Simulation summary

Q: What does HSE06 give for the Re_Nb defect in trigonal LiNbO3 (remark: the carriers may be the host's own; a charge may not be stable; a further charge may be stable)?
A: The lowest thermodynamically stable charge state is -4 e.

Q: What does HSE06 give for the Nb_Pb defect in ordered PbZr0.5Ti0.5O3 (R3m, #160) (lattice site of multiplicity 3 and Wyckoff letter a, bonded to 9 O, bond lengths averaging 2.77 Å)?
A: The lowest thermodynamically stable charge state is -1 e.

Task: estimate the HSE06 result for the Na_Cd defect in ordered Mg0.75Cd0.25Te (P-43m, #215) (ordered alloy) (remark: a lower state may be missing; a further charge may be stable; not checked against measurements).
Answer: lowest thermodynamically stable charge state -1 e

Task: estimate the r2SCAN with HSE06 band edges result for Fe on Pb's site in PbZrO3 (Pbam) (on the 4g site with 4 O neighbours at a mean 2.50 Å) (remark: a further charge may be stable; a charge may not be stable; this method missed its lab check).
Answer: lowest thermodynamically stable charge state -4 e

Task: estimate the HSE06 result for the Br_N defect in c-BN (remark: a charge may not be stable).
Answer: lowest thermodynamically stable charge state -2 e

Task: estimate the HSE06 result for the Sn_Te defect in Bi3SbTe6 (R-3m, #166) (ordered alloy, Wyckoff position 6c coordinated by 3 Bi atoms at 3.07 Å on average) (remark: a further charge may be stable; this method missed its lab check).
Answer: lowest thermodynamically stable charge state -2 e

Task: estimate the r2SCAN with HSE06 band edges result for the Ni_i defect in HfSiO4 (I4_1/amd, #141) (remark: a lower state may be missing; a further charge may be stable; the carriers may be the host's own; a charge may not be stable).
Answer: lowest thermodynamically stable charge state -4 e

Task: estimate the DD-RSH-CAM result for Pb incorporated on the Dy sublattice in Dy2O3 (dysprosia) (Ia-3) (Wyckoff 8a site, 6-fold coordinated by O, mean neighbour distance 2.28 Å) (remark: a charge may not be stable; this method missed its lab check).
Answer: lowest thermodynamically stable charge state -3 e

Task: estimate the HSE06 result for interstitial Mn in zinc-blende BP (F-43m) (remark: a lower state may be missing; this method missed its lab check).
Answer: lowest thermodynamically stable charge state -1 e